Calculated properties

Crystal  System  Functional  Remark  Result
a-InGaZnO4 obtained at a quenching rate of 270 K ps⁻¹  Ga atom (neighbours O at 1.84, 1.85, 1.85 and 1.89 Å; nearest metal Ga at 3.06 Å; 4.18 Å from the defect) at an O vacancy (charge +1; the missing O was bonded to 1 In, 1 Ga and 2 Zn; nearest metals Ga at 1.8 Å, Zn at 2.1 Å, In at 2.3 Å, Zn at 2.7 Å and Ga at 3.5 Å)  LAK on r2SCAN geometries  a learned potential made the glass; it may ionize in a larger cell; this form is never the stable one in HSE06  s-projected atomic spin population (PAW sphere) 0.004 electrons; p component of the local spin magnetization in the PAW sphere 0.005 electrons; l = 2 spin population in the atom's PAW augmentation sphere 0.001 electrons
amorphous oxide with a metal composition of In:Ga:Zn = 1:3:6  Ga atom (neighbours O at 1.82, 1.82 and 1.82 Å; nearest metal Zn at 2.97 Å; 1.83 Å from the defect) with the most spin in its sphere at an O vacancy (charge +1; the missing O was bonded to 1 Ga and 3 Zn; nearest metals Ga at 1.8 Å, Zn at 1.9 Å, Zn at 2.3 Å, Zn at 2.7 Å and Zn at 3.0 Å)  LAK on r2SCAN geometries  a learned potential made the glass; this form is never the stable one in HSE06  s-projected atomic spin population (PAW sphere) 0.057 electrons; p component of the local spin magnetization in the PAW sphere 0.083 electrons; l = 2 spin population in the atom's PAW augmentation sphere 0.011 electrons
amorphous oxide with a metal composition of In:Ga:Zn = 1:3:2  O atom (neighbours Ga at 1.83 Å (which has 4 O), Ga at 1.89 Å (3 O), Ga at 1.91 Å (5 O); 2.71 Å from the defect) at an O vacancy holding one H (charge 0; as H on metal; the missing O was bonded to 3 Ga; nearest metals Ga at 1.7 Å, Ga at 2.0 Å, Ga at 2.1 Å, Ga at 3.4 Å and Ga at 3.6 Å)  HSE06 on r2SCAN geometries  a learned potential made the glass; this form is never the stable one in HSE06  s-projected atomic spin population (PAW sphere) 0.005 electrons; p component of the local spin magnetization in the PAW sphere 0.033 electrons
amorphous Ga-Zn oxide (Ga:Zn = 5:1)  Ga atom (neighbours O at 1.79, 1.79 and 1.83 Å; nearest metal Ga at 2.73 Å; 1.98 Å from the defect) at an O vacancy holding one H (charge 0; as H on metal; the missing O was bonded to 2 Ga and 1 Zn; nearest metals Ga at 1.8 Å, Ga at 2.0 Å, Zn at 2.4 Å, Ga at 3.1 Å and Ga at 3.1 Å)  HSE06 on r2SCAN geometries  a learned potential made the glass; this form is never the stable one in HSE06  s-projected atomic spin population (PAW sphere) 0.030 electrons; p component of the local spin magnetization in the PAW sphere 0.081 electrons; l = 2 spin population in the atom's PAW augmentation sphere 0.021 electrons
amorphous In-Ga-Zn oxide (In:Ga:Zn = 2:1:1)  In atom (neighbours O at 2.01, 2.07, 2.07 and 2.25 Å; nearest metal Zn at 3.16 Å; 2.31 Å from the defect) at an O vacancy (charge +1; the missing O was bonded to 1 In, 1 Ga and 1 Zn; nearest metals Ga at 1.6 Å, In at 2.3 Å, Zn at 2.6 Å, Ga at 3.4 Å and Zn at 3.5 Å)  HSE06 on r2SCAN geometries  a learned potential made the glass; this form is never the stable one in HSE06  s-projected atomic spin population (PAW sphere) 0.010 electrons; p component of the local spin magnetization in the PAW sphere 0.019 electrons; l = 2 spin population in the atom's PAW augmentation sphere 0.011 electrons
non-crystalline Ga2O3  Ga atom (neighbours O at 1.82, 1.88, 1.89 and 1.92 Å; nearest metal Ga at 3.15 Å; 4.19 Å from the defect) at an O vacancy (charge +1; the missing O was bonded to 3 Ga; nearest metals Ga at 1.8 Å, Ga at 1.8 Å, Ga at 2.8 Å, Ga at 3.1 Å and Ga at 3.6 Å)  r2SCAN  a learned potential made the glass; this form is never the stable one in HSE06  s-projected atomic spin population (PAW sphere) 0.003 electrons; p component of the local spin magnetization in the PAW sphere 0.003 electrons; l = 2 spin population in the atom's PAW augmentation sphere 0.001 electrons
amorphous In-Ga-Zn oxide (In:Ga:Zn = 3:1:2)  In atom (neighbours O at 2.09, 2.09, 2.10 and 2.19 Å; nearest metal In at 2.98 Å; 2.17 Å from the defect) at an O vacancy (charge +1; the missing O was bonded to 3 In and 1 Ga; nearest metals In at 2.0 Å, In at 2.2 Å, In at 2.3 Å, Ga at 2.9 Å and Zn at 3.2 Å)  HSE06 on r2SCAN geometries  a learned potential made the glass; this form is never the stable one in HSE06  s-projected atomic spin population (PAW sphere) 0.039 electrons; p component of the local spin magnetization in the PAW sphere 0.042 electrons; l = 2 spin population in the atom's PAW augmentation sphere 0.015 electrons
amorphous In-Ga-Zn oxide (In:Ga:Zn = 3:2:1)  In atom (neighbours O at 2.15, 2.18, 2.24, 2.24, 2.24 and 2.27 Å; nearest metal Ga at 3.16 Å; 5.03 Å from the defect) at an O vacancy holding one H (charge 0; as H on metal; the missing O was bonded to 1 In, 2 Ga and 1 Zn; nearest metals In at 1.8 Å, Ga at 2.0 Å, Zn at 2.2 Å, Ga at 2.5 Å and Ga at 3.5 Å)  HSE06 on r2SCAN geometries  a learned potential made the glass; it may ionize in a larger cell; this form is never the stable one in HSE06  s-projected atomic spin population (PAW sphere) 0.003 electrons; p component of the local spin magnetization in the PAW sphere 0.002 electrons; l = 2 spin population in the atom's PAW augmentation sphere 0.001 electrons
amorphous oxide of Ga and Zn in the atomic ratio 2:1  O atom (neighbours Ga at 1.84 Å (which has 3 O), Ga at 1.86 Å (4 O), Zn at 1.97 Å (4 O); 2.79 Å from the defect) at an O vacancy (charge +1; the missing O was bonded to 2 Ga and 1 Zn; nearest metals Ga at 1.6 Å, Zn at 2.0 Å, Ga at 2.5 Å, Zn at 2.9 Å and Ga at 3.1 Å)  HSE06 on r2SCAN geometries  a learned potential made the glass; this form is never the stable one in HSE06  s-projected atomic spin population (PAW sphere) 0.007 electrons; p component of the local spin magnetization in the PAW sphere 0.042 electrons
amorphous oxide with a metal composition of In:Ga:Zn = 2:1:3  Zn atom (neighbours O at 1.93, 1.93, 1.98 and 2.01 Å; nearest metal Zn at 2.84 Å; 4.86 Å from the defect) at an O vacancy (charge +1; the missing O was bonded to 1 In and 2 Zn; nearest metals In at 1.4 Å, Zn at 2.5 Å, Zn at 2.8 Å, In at 3.0 Å and Zn at 3.2 Å)  r2SCAN  a learned potential made the glass; this form is never the stable one in HSE06  s-projected atomic spin population (PAW sphere) 0.004 electrons; p component of the local spin magnetization in the PAW sphere 0.006 electrons; l = 2 spin population in the atom's PAW augmentation sphere 0.004 electrons
amorphous Ga-Zn oxide (Ga:Zn = 1:1)  Ga atom (neighbours O at 1.81, 1.83, 1.86 and 1.88 Å; nearest metal Ga at 3.00 Å; 4.43 Å from the defect) at an O vacancy (charge +1; the missing O was bonded to 3 Ga; nearest metals Ga at 1.9 Å, Ga at 2.3 Å, Zn at 2.8 Å, Ga at 3.0 Å and Zn at 3.4 Å)  r2SCAN  a learned potential made the glass; this form is never the stable one in HSE06  s-projected atomic spin population (PAW sphere) 0.005 electrons; p component of the local spin magnetization in the PAW sphere 0.004 electrons; l = 2 spin population in the atom's PAW augmentation sphere 0.001 electrons
amorphous In-Ga oxide (In:Ga = 1:5)  O atom (neighbours Ga at 1.94 Å (which has 3 O), Ga at 1.97 Å (5 O), In at 2.22 Å (6 O), In at 2.34 Å (5 O); 2.84 Å from the defect) at an O vacancy (charge +1; the missing O was bonded to 1 In and 2 Ga; nearest metals Ga at 1.5 Å, Ga at 2.5 Å, In at 2.6 Å, In at 3.4 Å and Ga at 3.6 Å)  r2SCAN  a learned potential made the glass; this form is never the stable one in HSE06  s-projected atomic spin population (PAW sphere) 0.008 electrons; p component of the local spin magnetization in the PAW sphere 0.043 electrons